According to harmonic transition-state theory on RPBE//rev-vdW-DF2, the CH₃OH + F → CH₃O + HF reaction with all species adsorbed on Ru(0001) (remark: a lower minimum lies just before the saddle) has a lg(k_f/s⁻¹) at 200 °C, site-normalised, unit coverages of 11.0, a lg(k_f/s⁻¹) at 300 °C, site-normalised, unit coverages of 11.3 and a lg(k_f/s⁻¹) at 400 °C, site-normalised, unit coverages of 11.6.
According to harmonic transition-state theory on optB88-vdW//rev-vdW-DF2, Mo(CO)₅* dissociation into Mo(CO)₄* and CO* on Mo(110) (remark: the same calculation in rev-vdW-DF2 missed its lab check on barriers; the barrier may be too low, as DFT didn't follow the whole path) has a log10 of the forward rate constant in s⁻¹ at 200 °C of 10.5, a log10 of the forward rate constant in s⁻¹ at 300 °C of 10.9, a log10 of the forward rate constant in s⁻¹ at 400 °C of 11.2 and a log10 of the backward rate constant in site⁻¹ s⁻¹ at 300 °C and unit coverages of 7.0.